Simulation summary

amorphous InGaZnO4, Ga atom (bonded to 5 O; 3.85 Å from the defect) at an O vacancy holding one H (charge -1; as H on metal; the missing O was bonded to 3 In and 1 Zn; nearest metals Zn at 1.7 Å, In at 2.0 Å, In at 2.3 Å, In at 2.3 Å and Zn at 3.0 Å) by r²SCAN (remark: not checked against measurements; a learned potential made the glass; it may ionize in a larger cell; metals trap two of the electrons, and in HSE06 such forms are almost never as stable as charge +1; without the cell's charged background, about 0.2 eV higher per unit of positive charge; with the core hole its sign may differ) → Ga 1s BE shift (initial state only) vs. mean Ga BE of the defect-free film -0.02 eV, Ga 1s BE shift (initial state only, same atom, defective minus pristine) 0.08 eV